Computed values

As measured, RuSe2 (Pa-3) has a formation enthalpy of -161.5 kJ/mol (pyrite type, 298 K). SCAN gives ruthenium diselenide (space group Pa-3, no. 205) (remark: doubtful: it includes the strain energy of another functional's geometry) a formation energy of -0.50 eV/atom. MACE-MPA-0 (machine-learned potential) gives BaSr₂Zr₃O₉ (space group P-3m1, no. 164) a formation energy of -3.36 eV/atom. RPBE predicts that W₂MoSiGe₅ (space group C2, no. 5) (remark: doubtful: it includes the strain energy of another functional's geometry) has a formation energy of 0.08 eV/atom. PET-OMat-S (machine-learned potential) gives Si₂GeN₄ (space group P2₁/m, no. 11) a formation energy of -0.80 eV/atom. rSCAN predicts that an ultrathin sheet of TiPt₂S₂Se₄ (remark: doubtful: it includes the strain energy of another functional's geometry) has a formation energy of -0.70 eV/atom. DFT-r2SCAN gives In₃GaAl₂As₆ (space group Pm, no. 6) a formation energy of -0.46 eV/atom. rev-vdW-DF2 gives an ultrathin sheet of GeBi₂Te₄ (space group R-3m, no. 166) (1 monolayer) a formation energy of -0.14 eV/atom. PBE+D4 predicts that In₆TeSe₂S₃ (space group Cm, no. 8) (remark: doubtful: it includes the strain energy of another functional's geometry) has a formation energy of -0.49 eV/atom. When Ga2Te3 (F-43m) is measured, the formation enthalpy is -193 kJ/mol (298 K, calorimetry). DFT (LDA) predicts that Ga2Te3 (space group Cc) has a formation energy of -0.27 eV/atom. DFT-PBE gives NaLiCuW₂O₈ (space group P1, no. 1) a formation energy of -1.91 eV/atom. r²SCAN+rVV10 gives TaMo₂ReS₄Te₄ (space group Pm, no. 6) (remark: doubtful: it includes the strain energy of another functional's geometry) a formation energy of -0.60 eV/atom. DFT-PBE predicts that Zr₂Ti₂VN₅ (space group Immm, no. 71) (remark: not the ground state) has a formation energy of -1.50 eV/atom.